RbBaTaS4 (Pnma) / r²SCAN+rVV10 / ΔH_f: -1.74 eV/atom